## trigonal Zn<sub>3</sub>S<sub>2</sub>Te [P3m1]
HSE results
calculated widest band gap in the vicinity of the Fermi level: 1.264 eV
calculated E<sub>gap</sub> (HOMO-LUMO): 1.264 eV

## stannite Cu<sub>2</sub>CdSnTe<sub>4</sub>, Fe substituting for Cu, site fraction 1/8
HISS results
remark: doubtful
calculated widest band gap in the vicinity of the Fermi level: 1.072 eV